DFT results

According to HISS, K2FeSe2 in Ibam (remark: doubtful: it relaxed to a cell whose proportions differ from the given one's by over 8%) has a largest spin moment on one atom of 3.658 μB.

According to DFT-r2SCAN, Lu6MoO12 in R-3 (keeping the Sc6MoO12 lattice) has an elastic constant C33 of 415.1 GPa, an elastic constant C44 of 93.83 GPa, a Poisson's ratio (Hill average) of 0.346, a longitudinal speed of sound in a polycrystal of 6.124 km/s, a transverse speed of sound in a polycrystal of 2.973 km/s and an elastic Debye temperature of 443.3 K.

According to HISS+SOC, PdAl2 in Fm-3m (at 4 GPa) has a volume of 16.5 Å³/atom.

According to r²SCAN-L, Ti3Cu4SiGe in P-6 (remark: doubtful: it includes the strain energy of another functional's geometry) has an energy of formation of -0.36 eV/atom.